derived from HSE06, and from the study of self-trapping (r2SCAN, with the carrier's self-interaction removed) predicts that Rb2PtH4 in P42/mnm has a computed E_g − STH level depth of 2.24 eV.
derived from HSE06, and from the study of self-trapping (r2SCAN+rVV10, with the carrier's self-interaction removed) predicts that AlF31Mg7OZn8 in Cmm2, No. 35 has a computed E_g − STH level depth of 2.35 eV.
derived from HSE06, and from the study of self-trapping (r2SCAN+rVV10, with the carrier's self-interaction removed) gives BrCs6F35NbTa5 in P1, No. 1 a computed E_g − STH level depth of 1.17 eV.
derived from HSE06, and from the study of self-trapping (r2SCAN, with the carrier's self-interaction removed) predicts that Y2(CN2)NCl in Cmmm has a computed E_g − STH level depth of 2.03 eV.
derived from HSE06, and from the study of self-trapping (r2SCAN+rVV10, with the carrier's self-interaction removed) predicts that Cl5Cs3Cu2 in Pnma, No. 62 has a computed E_g − STH level depth of 2.94 eV.
derived from HSE06, and from the study of self-trapping (r2SCAN+rVV10, with the carrier's self-interaction removed) gives zinc(II) chloride (ZnCl2) in P2_1/c, No. 14 a computed E_g − STH level depth of 3.32 eV.
derived from HSE06, and from the study of self-trapping (r2SCAN, with the carrier's self-interaction removed) gives GaGeNaO4 in Pna2_1, No. 33 a computed E_g − STH level depth of 2.84 eV.
derived from HSE06, and from the study of self-trapping (r2SCAN, with the carrier's self-interaction removed) predicts that Ca10O26P6 in P-3, No. 147 has a computed E_g − STH level depth of 1.88 eV.
derived from HSE06, and from the study of self-trapping (r2SCAN, with the carrier's self-interaction removed) predicts that B7Nb4O24Rb4Sb in P1, No. 1 has a computed E_g − STH level depth of 2.15 eV.
derived from HSE06, and from the study of self-trapping (r2SCAN, with the carrier's self-interaction removed) gives K2C2O4·H2O in C2/c, No. 15 a computed E_g − STH level depth of 1.97 eV.
derived from HSE06, and from the study of self-trapping (r2SCAN+rVV10, with the carrier's self-interaction removed) gives Cl8CsK3Sn2 in P1, No. 1 a computed E_g − STH level depth of 1.70 eV.
derived from HSE06, and from the study of self-trapping (r2SCAN, with the carrier's self-interaction removed) predicts that Rb2TeBrClF4 in P-1 has a computed E_g − STH level depth of 2.32 eV.